DFT results

According to ωB97M-V//ωB97X-D3(BJ), the gas-phase ion-pair formation e⁻ + ZnMe(SH) → Zn(SH)⁻ + CH3⁺ + e⁻ (remark: not checked against measurements) has a thermochemical threshold at 0 K of 11.14 eV.

According to HSE06 on r²SCAN geometries, Ru interstitial in amorphous SiOCN with an H content of 11% (charge +1, Fermi level at mid-gap, mean over cells' lowest sites) (remark: not checked against measurements; the glass is a bond-switching model) has a solution energy relative to a free Ru atom of -1.73 eV.

According to r²SCAN + defect scattering theory, off-center O on the Ru site in Ru2Si (Pnma) (the 4c Ru site whose nearest neighbor is Si at 2.45 Å) (remark: not checked against measurements) has a Tr(Δρ_0)/(3c) (c → 0) of 36.0 μΩ cm per at.%, a Δρ_0,a/c in the dilute limit of 45.2 μΩ cm per at.%, a b-axis residual resistivity per atomic percent in the dilute limit of 23.8 μΩ cm per at.% and a c-axis residual resistivity per atomic percent in the dilute limit of 39.0 μΩ cm per at.%.

According to HSE06 on r²SCAN geometries, Sb-doped ZnO (P63mc, 2.78% of Zn sites substituted, 1.2×10²¹ cm⁻³) (periodic array of neutral dopants, at the undoped r2SCAN lattice, site symmetry 3m, no spin-orbit coupling) (remark: not checked against measurements) has a theoretical band gap E_g of the undoped host of 2.514 eV.